Simulation summary

- LuAlO3 (Pnma), (001) surface, 10.2 Å film: PBEsol CBM depth below vacuum 2.8 eV
- ordered InAs0.5Sb0.5 (I-42d), (110) facet, film thickness 11.2 Å: MS-B86bl CBM depth below vacuum 3.9 eV
- KRhSe2 (R3m), (11-20) surface, 9.6 Å film: LDA CBM depth below vacuum 3.7 eV
- ScBiS3 (P21/m), (100) facet, film thickness 18.3 Å: r2SCAN CBM depth below vacuum 6.0 eV
- Y2CF2 (P-3m1), (11-20) facet, film thickness 5.4 Å: HSE03+SOC CBM depth below vacuum 2.2 eV
- RbInPo (Cmcm), (001) facet, film thickness 13.8 Å: TM CBM depth below vacuum 2.9 eV
- Cs2CuAuCl2Br4 (I4/mmm), (100) facet, film thickness 14.9 Å: HSE06 CBM depth below vacuum 4.9 eV
- Ca2Nb2O7 (C2/m), (110) surface, 5.5 Å film: vdW-DF3-opt1 CBM depth below vacuum 3.1 eV
- BeCdO2 (I-42d), (110) facet, film thickness 8.2 Å: HSE06 CBM depth below vacuum 3.6 eV
- SrCF (C2/m), (010) facet, film thickness 4.1 Å: vdW-DF3-opt1 CBM depth below vacuum 1.8 eV
- Ta2WMoO11 (R3m), two-dimensional crystal, N = 2 layers: TPSS (remark: doubtful) CBM depth below vacuum 6.1 eV
- SnFBr (P21/m), sheet, 1 layer: rVV10 CBM depth below vacuum 3.3 eV
- Ba3In2O4S2 (I4/mmm), (101) facet, film thickness 4.2 Å: HISS CBM depth below vacuum 3.3 eV
- CdHg2Te3 (I-4m2), (100) surface, 4.6 Å film: r2SCAN CBM depth below vacuum 3.7 eV
- ordered Ga0.8Al0.2Sb (I-4m2), (100) facet, film thickness 8.7 Å: HSE06 CBM depth below vacuum 3.9 eV
- MgHgBeS3 (P3m1), (11-20) surface, 5.8 Å film: WC CBM depth below vacuum 3.8 eV
- Na3CrO4 (I-42m), (100) facet, film thickness 7.5 Å: r2SCAN CBM depth below vacuum 3.5 eV
- PbZnSeTe, In substituting for Pb in a sheet, site fraction 1/9: r2SCAN (remark: doubtful) CBM depth below vacuum 5.3 eV
- NaYTl2Cl6 (R-3), (11-20) facet, film thickness 15.0 Å: PBEsol CBM depth below vacuum 3.3 eV
- In3Ga3STe5 (Cm), two-dimensional crystal, thickness 1 layer: SOGGA (remark: doubtful) CBM depth below vacuum 3.9 eV
- alpha-V2O5, (100) facet, film thickness 3.5 Å: PBEsol CBM depth below vacuum 5.2 eV [observed: V2O5 (Pmmn): electron affinity = 6.46 eV]
- Sn3S4Se2, sheet: r2SCAN (remark: doubtful) CBM depth below vacuum 5.1 eV
- SiTe2, two-dimensional crystal: r2SCAN CBM depth below vacuum 3.6 eV
- ordered In0.6Ga0.4As0.2Sb0.8 (Cm), (010) facet, film thickness 8.9 Å: PBEsol+D3(BJ) CBM depth below vacuum 3.8 eV
- PdSeO3, neutral Se vacancy in a sheet, 40-atom cell: MS-PBEl (remark: doubtful) CBM depth below vacuum 4.7 eV
- BaAgBi (P4/nmm), (100) surface, 7.5 Å film: HISS+SOC CBM depth below vacuum 3.0 eV
- MnCoO4 (C2/m), two-dimensional crystal, N = 2 layers: r2SCAN CBM depth below vacuum 7.7 eV
- InGaSe3 (P21/m), two-dimensional crystal, N = 2 layers: LDA CBM depth below vacuum 5.1 eV
- ordered In0.5GaAl0.5O3 (R-3), (11-20) facet, film thickness 10.3 Å: LDA CBM depth below vacuum 5.6 eV
- LiAgSO4 (I-4), (100) facet, film thickness 7.6 Å: r2SCAN CBM depth below vacuum 3.5 eV
- Mo4S5Se2Te (Pm), sheet, 1 layer: SCAN+rVV10 (remark: doubtful) CBM depth below vacuum 3.7 eV
- KZnSb (P-6m2), (11-20) facet, film thickness 9.0 Å: PBEsol CBM depth below vacuum 2.8 eV